DFT results

With DFT (r2SCAN), we obtain for Sc₃Ga₅BAl₃N₁₂ (space group P31m) (-3% biaxial strain in the (10-10) plane) a c-axis lattice parameter of 10.00 Å, a calculated density of 4.703 g cm⁻³, an average nearest-neighbour interatomic distance of 1.849 Å, a min. Ga–1NN distance of 1.880 Å, a longest Ga bond length in the first coordination shell of 2.064 Å and a strain perpendicular to the (101̄0) plane of 2.590 %. In the lab, PbTiO3 (tetragonal perovskite, P4mm) shows a bulk modulus of 88 GPa (single crystal, Brillouin light scattering). Calculations on cubic lead titanate with revTPSS yield a bulk elastic modulus of 191 GPa.